Computed values

r2SCAN-D4//ωB97X-D3(BJ) predicts that the gas-phase oxidative addition CoCp(CO) + SiH4 → CoH(SiH3)Cp(CO) (remark: the same calculation in ωB97M-V missed its lab check on transition metals' reaction enthalpies) has a reaction enthalpy at 298 K of -118.0 kJ/mol.
ωB97M(2)//PBE0-D3(BJ) gives the gas-phase reaction NbH3Cp2 → NbH2Cp2 + H (remark: not checked against measurements) a reaction enthalpy at 298 K of 259.3 kJ/mol.
r2SCAN+rVV10//PBE0-D3(BJ) predicts that the gas-phase reaction BHBr2 → BHBr + Br (remark: not checked against measurements) has a reaction enthalpy at 298 K of 420.8 kJ/mol.
PBE0-D3(BJ) gives the gas-phase reaction V(tBu)4 → VH(tBu)3 + Me2C=CH2 (remark: not checked against measurements) a reaction enthalpy at 298 K of 87.5 kJ/mol and a reaction entropy at 298 K and 1 bar of 199 J/(mol K).
RPBE//PBE0-D3(BJ) gives the gas-phase reaction Al(C2H5)2(EtCp) → Al(C2H5)(EtCp) + C2H5 (remark: not checked against measurements) a reaction enthalpy at 298 K of 236.6 kJ/mol.
r2SCAN-D4//ωB97X-D3(BJ) gives the protonolysis reaction Pt(CH2CHCH2)2(g) + CH3OH(g) → Pt(CH2CHCH2)(CH3O)(g) + CH3CHCH2(g) (remark: the same calculation in ωB97M-V missed its lab check on transition metals' reaction enthalpies) a reaction enthalpy at 298 K of 55.6 kJ/mol.
PW6B95-D3(BJ)//ωB97X-D3(BJ) predicts that the gas-phase protolysis Ru(EtCp)2 + N2H4 → Ru(NH2NH)(EtCp) + EtCpH (EtCpH: 1-ethylcyclopentadiene) (remark: the same calculation in ωB97M-V missed its lab check on transition metals' reaction enthalpies) has a reaction enthalpy at 298 K of 236.0 kJ/mol.
ωB97M(2)//PBE0-D3(BJ) predicts that the gas-phase reaction Si3H8 + HF → SiH(SiH3)2F + H2 has a reaction enthalpy at 298 K of -94.3 kJ/mol.